Y2Ir3Si4 [#64] by r²SCAN => average interband ε₂ between 800 and 2500 nm 31
La6PtGa2 [#189] by r²SCAN => interband ε_2 at 0.5 eV 108, interband ε_2 at 0.75 eV 68, interband ε_2 at 1 eV 49, interband ε_2 at 1.25 eV 38, interband ε_2 at 1.5 eV 31, interband ε_2 at 2 eV 19
MoCr2Pt8 [#12] by r²SCAN => size of the Cr NMR quadrupolar coupling C_Q 4.72 MHz, highest nuclear quadrupole resonance frequency of chromium 2.46 MHz
LaAgGa6 [P4/mmm] by r²SCAN => interband ε_2 at 0.5 eV 144, interband ε_2 at 0.75 eV 75, interband ε_2 at 1 eV 34, interband ε_2 at 1.25 eV 30, interband ε_2 at 1.5 eV 24, interband ε_2 at 2 eV 21
ScRh4Zn3 [#166] by r²SCAN => volume-normalized absorption cross section of a small nanosphere in water (400–700 nm) 16 μm²/μm³, volume-normalized absorption cross section of a small nanosphere in water (700–1350 nm) 7.0 μm²/μm³
ZnPtCl6 [#5] by r²SCAN + spin-orbit coupling => r²SCAN energy gap with spin-orbit interaction 2.11 eV
TeSe5 [#5] by r²SCAN + spin-orbit coupling => spin-orbit-induced spin splitting in the valence band 230 meV, spin splitting of the conduction band 6 meV
MnSnRuO6 [#102] by r²SCAN+U => net magnetization 0.12 T
LaPtGa3 [#119] by r²SCAN => electron occupation of the 4s subshell per gallium atom 1.0, occupied Ga 4s band center relative to the Fermi level -6.97 eV, electron occupation of the 4p subshell per gallium atom 2.1, occupied Ga 4p band center relative to the Fermi level -3.31 eV
LaRh5As2 [#71] by r²SCAN => electron occupation of the 4s subshell per arsenic atom 1.5, occupied As 4s band center relative to the Fermi level -12.39 eV, electron occupation of the 4p subshell per arsenic atom 3.3, occupied As 4p band center relative to the Fermi level -4.98 eV
Pt2NiGe [#140] by HSE => maximum absolute local magnetic moment on Ni (atomic-sphere integration) 0.90 μB
tetragonal Mn3Ge [#139] by r²SCAN => ħω_p 3.78 eV, Fermi-surface rms average of v_F 3.84 ×10⁵ m/s, ρλ 13.9 ×10⁻¹⁶ Ω m², minimum plasma frequency 3.66 eV, ω_p,max 3.84 eV, product of resistivity and electron mean free path along the most favourable axis 13.5 ×10⁻¹⁶ Ω m²
Cu6RhF12 [#148] by r²SCAN+U => 3d-projected local density of states at the Fermi level per eV per copper atom 1.10, 4d-projected local density of states at the Fermi level per eV per rhodium atom 0.21, 2p-projected local density of states at the Fermi level per eV per fluorine atom 0.092
NbPt14Zn [#123] by r²SCAN => calculated E_g^SOC 0.00 eV
BeAlH5 [#4] by r²SCAN + spin-orbit coupling => spin-orbit-induced spin splitting in the valence band 0.00 meV, spin splitting of the conduction band 0.00 meV
Ti2Cr4Ga3C3 [#15] by r²SCAN => 3d-projected local density of states at the Fermi level per eV per titanium atom 0.55, 3d-projected local density of states at the Fermi level per eV per chromium atom 0.70, 4s-projected local density of states at the Fermi level per eV per gallium atom 0.024, 4p-projected local density of states at the Fermi level per eV per gallium atom 0.17, 2p-projected local density of states at the Fermi level per eV per carbon atom 0.069
half-Heusler TaIrSn by r²SCAN => average volume per atom 19.8 Å³/atom
LaB2C [R-3m] by r²SCAN => elastic modulus c11 327 GPa, elastic modulus c12 56.1 GPa, elastic modulus c13 67.5 GPa, elastic modulus c33 247 GPa, elastic modulus c44 79.6 GPa, elastic modulus c14 0.2 GPa
Mg2RhSi3 [#194] by r²SCAN => reflectance at 450 nm 61 %, reflectance at 550 nm 61 %, reflectance at 633 nm 55 %, reflectance at 650 nm 55 %
Ca4HfTa3N8 [R-3m] by r²SCAN => ħω_p 4.63 eV, Fermi-surface rms average of v_F 6.21 ×10⁵ m/s, ρλ 15.0 ×10⁻¹⁶ Ω m², minimum plasma frequency 3.64 eV, ω_p,max 5.05 eV, product of resistivity and electron mean free path along the most favourable axis 12.8 ×10⁻¹⁶ Ω m²
Ba8PdPt4 [#8] by r²SCAN => Bader partial charge averaged over Ba sites 1.02 e, Bader partial charge averaged over Pd sites -1.17 e, Bader partial charge averaged over Pt sites -1.76 e
C7H8CuIN2O2 [#2] by r²SCAN+rVV10 shifted to the HSE06 gap => index of refraction at 40° to the a-axis for a wavelength of 589 nm 1.77, refractive index n for 589 nm light polarised at 35° to the c axis 2.06, RI at 589 nm (vibration direction 37° from b) 2.17
Mg8RhAg2 [#12] by r²SCAN => calculated E_g 0.00 eV
C19H13BF2N2O2 [#9] by r²SCAN+rVV10 shifted to the HSE06 gap => refractive index extrapolated to infinite wavelength 1.98, optical permittivity ε_opt 3.92, refractive index at 589 nm 2.40, double refraction at long wavelengths 0.511, birefringence at a wavelength of 589 nm 0.952, optical absorption edge at 1 μm⁻¹ (direct transitions only) 2.38 eV
Sr3LaMg4 [#123] by r²SCAN => magnetic moment per atom 0.05 Bohr magnetons per atom
AgGa3Al4 [Imm2] by r²SCAN => interband ε_2 at 0.5 eV 254, interband ε_2 at 0.75 eV 137, interband ε_2 at 1 eV 94, interband ε_2 at 1.25 eV 63, interband ε_2 at 1.5 eV 45, interband ε_2 at 2 eV 23
Ti4V2Al3C3 [#15] by r²SCAN => color coordinate L* 74, CIELAB a* (+ red, − green) 0.00, b* 0.00, chroma (C*_ab) 0.00
Hf2Pd9In [#123] by r²SCAN => interband ε_2 at 0.5 eV 23, interband ε_2 at 0.75 eV 20, interband ε_2 at 1 eV 15, interband ε_2 at 1.25 eV 16, interband ε_2 at 1.5 eV 23, interband ε_2 at 2 eV 36
In2SeS2 [#164] by r²SCAN+rVV10 shifted to the HSE06 gap => ordinary refractive index at 589 nm 2.94, refractive index along the c axis at 589 nm 3.11
NaYMnWO6 [P21] by r²SCAN+U => magnetic moment per atom 0.00 Bohr magnetons per atom
Y4N2Te3 [#12] by r²SCAN+rVV10 => m_h* (∥ b) 0.13 m_e, effective mass of holes at 23° to the c-axis 0.65 m_e, hole effective mass at 12° from [101] 4.2 m_e
Ti9In2Ga [#123] by r²SCAN => enthalpy of formation -0.23 eV/atom